Computed values

Formula	Symmetry	Case	Functional	Remark	Result
gaseous RuH(CO)4	-	name: tetracarbonylhydridoruthenium	binary-encounter-Bethe (BEB) theory on Hartree-Fock orbitals with an ωB97M-V threshold	not checked against measurements; Hartree-Fock's electronic state may differ from DFT's	⟨σ_ion v⟩ for Maxwellian electrons at kT_e = 2 eV 3.5e-16 m³/s; ⟨σ_ion v⟩ for Maxwellian electrons at kT_e = 3 eV 2.3e-15 m³/s; ⟨σ_ion v⟩ for Maxwellian electrons at kT_e = 5 eV 1.5e-14 m³/s; ⟨σ_ion v⟩ for Maxwellian electrons at kT_e = 10 eV 8.3e-14 m³/s
amorphous phase of In-Ga-Zn-O with 4:2:3 cation stoichiometry	-	In atom (neighbours O at 2.15, 2.17, 2.18, 2.20, 2.22 and 2.25 Å; nearest metal Zn at 2.98 Å; 4.58 Å from the defect) at interstitial H (charge 0; as H on metal; nearest metals Zn at 1.8 Å, Ga at 2.6 Å, Zn at 2.8 Å, In at 2.8 Å and In at 3.1 Å)	r2SCAN	a learned potential made the glass; the structure isn't a minimum in HSE06; this form is never the stable one in HSE06	local s spin magnetization inside the PAW sphere 0.002 electrons; atomic p spin population (PAW sphere) 0.004 electrons; d component of the site-projected spin magnetisation (PAW sphere) 0.002 electrons
indium zinc oxide (amorphous, 1 In per 1 Zn)	-	O atom (neighbours In at 2.05 Å (which has 5 O), In at 2.09 Å (5 O), In at 2.17 Å (6 O); 2.53 Å from the defect) at an O vacancy holding one H (charge +1; as H on metal; the missing O was bonded to 4 In; nearest metals In at 2.1 Å, In at 2.2 Å, In at 2.2 Å, In at 2.4 Å and Zn at 3.5 Å)	r2SCAN	such values missed their lab check; a learned potential made the glass	¹⁷O quadrupole coupling constant (C_Q) -3.52 MHz; EFG asymmetry parameter η 0.54
an adlayer of MoCp on Mo(111)	-	1.55 nm² cell	rev-vdW-DF2	not checked against measurements; at best metastable in rev-vdW-DF2; a forced packing, past saturation; lies above a mixture of thinner and denser layers in rev-vdW-DF2	E_f per adsorbate at 5.2 nm⁻² (average, referenced to Mo(s), CH₄(g) and H₂(g)) 5.36 eV
regular Si-N bond near the interface of nitrided SiO2 on 4H-SiC(11-20)	-	0.8 Å into the 4H-SiC from interface 1, total charge 0, reaction: among the atoms of Si-N + H2O, a step that breaks Si-O and O-H and forms Si-O, Si-O and N-H	r²SCAN + harmonic transition-state theory	one path at one site in one model; a more direct path may be much lower; only H's modes are counted; no tunnelling; not checked against measurements	deuterium kinetic isotope effect (k_H/k_D) on the forward rate constant at 125 °C 3.5; deuterium kinetic isotope effect (k_H/k_D) on the forward rate constant at 400 °C 2.3; factor by which the reverse reaction is faster with hydrogen than with deuterium at 125 °C 3.1; factor by which the reverse reaction is faster with hydrogen than with deuterium at 400 °C 2.1
freestanding (001)-oriented HfO₂ thin film 8 cation layers thick, cut from the ferroelectric orthorhombic Pca2_1 phase	-	polar axis c, with 2 H2O taken up on each face and 1 × (H⁺ taken off on the positive face and H⁺ added on the negative face) per 26 Å² cell	r²SCAN on r²SCAN+rVV10 geometries	not checked against measurements; sensitive to the arrangement of H	vacuum level of the positively polarized surface relative to the negatively polarized surface 0.90 eV
amorphous HfO2 on amorphous InGaZnO4	-	In atom (bonded to 4 O at 2.01 to 2.18 Å; 2.4 Å from the defect's centre; 1.5 Å into the amorphous InGaZnO4 from the interface) at an O vacancy with added F (charge +1; 2.6 Å into the amorphous InGaZnO4 from the interface) in a stack	HSE06 ΔSCF	atoms' shifts narrowly missed their lab check; one small model of the interface; includes a wider rearrangement of the stack	ΔBE(In 3d) vs. the interior mean of defect-free amorphous InGaZnO₄ 0.21 eV
aqueous cleavage of the Si-N bond of Si(OH)3-NHSiH3 (a cluster model of silicon nitride) by HO2⁻ (keeping its O-O bond)	-	3 further explicit waters, etchant at 1 mol/L, associative path	r²SCAN-D4/SMD//B3LYP-D4	this method missed its lab check; in ωB97M-V/SMD it lies below a neighboring minimum, so is no barrier from that side	TS4 Gibbs energy ΔG referenced to the separate reactants at 25 °C (Si–N bond rupture) 10.4 kJ/mol
F on O's site in a stack of amorphous ZrO2 between TiN(001) electrodes	-	2.0 Å from the electrode's outer plane at interface 1, at a site bonded to 1 Ti + 3 Zr, 8.6×10¹³ per cm²	LAK	one site in one model; includes another atom's leaving its site	number of electrons transferred from the defect to the electrode (Bader) 0.92; net atomic charge of F from Bader analysis -0.83 e
surface reaction CHCCCHCHC_ads → CCHCHC_ads + CHC_ads over Ir(211)	-	-	rev-vdW-DF2	not checked against measurements	reaction energy at infinite separation of the adsorbed species -0.47 eV
the gas-phase dissociative ionization e⁻ + ReOCl → ReCl + O⁺ + 2 e⁻	-	-	PBE0-D3(BJ)//ωB97X-D3(BJ)	not checked against measurements; a ground state's spin is unsure	thermodynamic threshold (T = 0 K) 20.40 eV
Si	No. 227	γ-line for a rigid shift of 1/2[11̄0] on the (111) plane, in the shuffle set, under 3% tensile strain along the plane's normal, counting the work against that constant stress	r2SCAN	not checked against measurements	unstable stacking fault energy γ_usf with in-plane relaxation also allowed 1785 mJ/m²; normalised shear displacement at the peak of the γ-line, relaxed laterally and along the normal 0.5
amorphous In-Ga-Zn oxide (In:Ga:Zn = 1:1:4)	-	Zn atom (bonded to 4 O; 3.86 Å from the defect) at an O vacancy holding one H (charge +1; as H on metal; the missing O was bonded to 4 Zn; nearest metals Zn at 2.0 Å, Zn at 2.0 Å, Zn at 2.0 Å, Zn at 3.0 Å and Zn at 3.4 Å)	HSE06 on r²SCAN geometries	such values missed their lab check; a learned potential made the glass; the sign means little, as η is near 1	QCC C_Q for Zn-67 -17.4 MHz
Mn at the Σ7 (21-30)[0001] symmetric tilt grain boundary in hcp Ru	-	substituting for Ru, 1.64 solute atoms per nm²	PBEsol + Landauer transport	the same calculation in r2SCAN missed its lab check on pure metals' clean boundaries; what a magnetic solute adds depends strongly on the functional; may not be converged	segregation-induced change in GB specific resistance 0.108 fΩ m²; areal resistance 0.687 fΩ m²; ⟨R⟩, average electron reflection probability 50.1 %; Landauer–Büttiker conductance per unit area 0.7286 ×10¹⁵ S/m²
LaCu₂	No. 191	r2SCAN structure	LAK + Boltzmann transport with a constant mean free path	not checked against measurements	three-axis-averaged transverse orbital Δρ/ρ(0) at Bℓ = 100 T nm (ℓ the mean free path) 0.90 %; three-axis-averaged transverse orbital Δρ/ρ(0) at Bℓ = 1000 T nm (ℓ the mean free path) 34 %; longitudinal orbital magnetoresistance Δρ/ρ at Bℓ = 100 T nm, averaged over three axes 0.40 %; longitudinal orbital magnetoresistance Δρ/ρ at Bℓ = 1000 T nm, averaged over three axes 10 %
complex of an O vacancy with extra H and F near the SiO₂/InGaZnO₄ interface (both amorphous, model 2)	-	0.5 Å into the amorphous InGaZnO4 from interface 1	r2SCAN	one site in one model; this method missed its lab check	r(O-H) at charge +2 0.977 angstrom; harmonic O-H bond-stretching frequency, q = +2 3482 cm-1; anharmonic O–H stretching frequency, charge state +2 3212 cm-1; harmonic O–D stretching frequency, charge state +2 2535 cm-1; anharmonic O-D stretch wavenumber at charge state +2 2393 cm-1